DFT results

t-Hf₀.₅Zr₀.₅O₂ (112) slab in vacuum (P42/nmc, 8 cation layers), indexed using lattice parameters 3.6, 3.6 and 5.2 Å, alternating planes of hafnium and zirconium, uptake of 1 H₂O per 37 Å² cell on each face by LDA on r²SCAN+rVV10 geometries (remark: not checked against measurements; it may have no barrier to the lower form; only metastable) → energy relative to the bulk monoclinic (P21/c) phase and free H2O at 0 K 297.7 meV per cation
t-ZrO₂ (001) slab in vacuum (P42/nmc, 8 cation layers), reference cell for hkl: 3.6 × 3.6 × 5.2 Å, adsorbate loading per face: 2 H₂O per 26 Å² by HSE06 on r²SCAN+rVV10 geometries (remark: not checked against measurements; it may have no barrier to the lower form; only metastable) → energy relative to the bulk monoclinic (P21/c) phase and free H2O at 0 K 150.5 meV per cation